| crystal | system | functional | remark | result |
|---|---|---|---|---|
| one Br atom on free-standing graphene with a four-atom hole (one C and its three neighbours) whose 6 rim atoms each carry one H | where it lands | r2SCAN+rVV10 | within the noise | wavenumber of the guest's highest vibration in the harmonic approximation (sheet immobilised) 83 cm⁻¹; harmonic frequency of the adsorbate's 2nd highest mode (frozen substrate) 45 cm⁻¹; 3rd highest harmonic vibrational frequency of the guest (sheet fixed) 26 cm⁻¹ |
| one Se atom on a free-standing h-BN sheet, one layer thick, with a 21.8° tilt boundary of pentagonal and heptagonal rings containing B–B bonds | the relaxed defect's two sides differ, and one is called the upper, at the transition state for passing through | r2SCAN+rVV10 | bonds of the sheet break open | wavenumber of the guest's highest vibration in the harmonic approximation (sheet immobilised) 335 cm⁻¹; harmonic frequency of the adsorbate's 2nd highest mode (frozen substrate) 318 cm⁻¹ |
| free-standing 1H-WS<sub>2</sub> monolayer with one top-face S monovacancy and a single Si atom on the sheet | at the transition state for passing through | r2SCAN+rVV10 | bonds of the sheet break open | wavenumber of the guest's highest vibration in the harmonic approximation (sheet immobilised) 668 cm⁻¹; harmonic frequency of the adsorbate's 2nd highest mode (frozen substrate) 357 cm⁻¹; 3rd highest harmonic vibrational frequency of the guest (sheet fixed) 180 cm⁻¹ |
| one Se guest atom on free-standing monolayer 1H-MoS<sub>2</sub> in which one S of the top face is swapped for O | at the transition state for passing through | r2SCAN+rVV10 | bonds of the sheet break open; new bonds form within the sheet; within the noise | 3rd highest harmonic vibrational frequency of the guest (sheet fixed) 89 cm⁻¹ |